{"compound": "Li2InSbSe4", "space_group": "I-4m2", "method": "r²SCAN", "remark": "doubtful: it includes the strain energy of another functional's geometry", "formation energy [eV per atom]": -0.83}
{"compound": "monoclinic Nb3V2N5", "space_group": "Cm, monoclinic", "method": "r²SCAN", "formation energy [eV per atom]": -1.34}
{"compound": "cubic Nb3Ru", "space_group": "Pm-3n, cubic", "system": "Ta incorporated on the Nb sublattice, 1 of 24 replaced", "method": "PET-OMAD-S (machine-learned potential)", "substitution energy [eV]": -0.09}
{"compound": "TiCo2NiSi2", "space_group": "P21/m", "method": "r²SCAN", "shortest distance between two atoms [Å]": 2.208}
{"compound": "TaW4MoN6", "space_group": "P3m1", "system": "neutral W vacancy (site 1 of 4), 48-atom cell, from the pure elements", "method": "PBEsol", "formation energy [eV]": 1.41}
{"compound": "HfCoAl", "space_group": "P-62m", "system": "(10-10) surface, 17.7 Å film", "method": "HSE06", "density of states within about 0.2 eV of the Fermi level [states/eV per atom]": 0.573}
{"compound": "cubic ScIrRh6", "space_group": "Fm-3m, cubic", "method": "HSE06", "density of states within about 0.4 eV of the Fermi level [states/eV per atom]": 0.623}
{"compound": "hexagonal CaPd2Ga3", "space_group": "P6/mmm, hexagonal", "system": "Zn incorporated on the Ga sublattice, 1 of 18 replaced", "method": "r²SCAN", "substitution energy [eV]": 0.13}
{"compound": "monoclinic Rb2AuCuTe2 (100)", "space_group": "C2/m, monoclinic", "system": "8.0 Å thick film", "method": "HISS+SOC", "ionization potential [eV]": 4.12}
{"compound": "Sc5TiRu6", "space_group": "Cmmm", "system": "neutral Ru vacancy (next to 6 Ru, 7 Sc and 1 Ti), 36-atom cell, from the pure elements", "method": "r²SCAN", "formation energy [eV]": 1.52}
{"compound": "α-NbPd3", "system": "Li incorporated on the Pd sublattice (site 1 of 2), 16.7% Li doping", "method": "rMGGAC", "density of states within about 0.4 eV of the Fermi level [states/eV per atom]": 0.593}
{"compound": "BaScSn", "space_group": "P4/nmm", "system": "(100) surface, 9.9 Å film", "method": "HSE06", "remark": "doubtful: it includes the strain energy of another functional's geometry", "surface energy [J/m²]": 0.77}